DFT results

1. TiSn3O8 in Pc, start: r²SCAN, carriers: electrons: G0W0@r²SCAN electron mass by G0W0, in the lightest direction 0.23 mₑ, electron mass by G0W0, in the heaviest direction 5.32 mₑ, assured density-of-states mass of the electrons by G0W0 0.49 mₑ, complexity factor of the electrons by G0W0 1.5, assured complexity factor of the electrons by G0W0 1.5
2. Li4YZnP3 in R3m, start: r²SCAN, carriers: electrons: G0W0@r²SCAN electron mass by G0W0, in the lightest direction 0.37 mₑ, electron mass by G0W0, in the heaviest direction 1.88 mₑ, assured density-of-states mass of the electrons by G0W0 1.71 mₑ, complexity factor of the electrons by G0W0 6.3, assured complexity factor of the electrons by G0W0 6.3
3. orthorhombic KBC5 in Pmm2, no. 25, start: r²SCAN, carriers: electrons: G0W0@r²SCAN electron mass by G0W0, in the lightest direction 0.08 mₑ, electron mass by G0W0, in the heaviest direction 4.49 mₑ, assured density-of-states mass of the electrons by G0W0 0.34 mₑ, complexity factor of the electrons by G0W0 5.2, assured complexity factor of the electrons by G0W0 5.2
4. rhombohedral Na6LiSc14As7S14 in R-3, no. 148, start: r²SCAN, carriers: electrons: G0W0@r²SCAN electron mass by G0W0, in the lightest direction 0.37 mₑ, electron mass by G0W0, in the heaviest direction 1.98 mₑ, assured density-of-states mass of the electrons by G0W0 1.71 mₑ, complexity factor of the electrons by G0W0 6.2, assured complexity factor of the electrons by G0W0 6.2
5. rhombohedral ZrSnSe3 in R-3, no. 148, start: r²SCAN, carriers: electrons: G0W0@r²SCAN electron mass by G0W0, in the lightest direction 0.44 mₑ, electron mass by G0W0, in the heaviest direction 0.83 mₑ, assured density-of-states mass of the electrons by G0W0 2.41 mₑ, complexity factor of the electrons by G0W0 7.3, assured complexity factor of the electrons by G0W0 7.3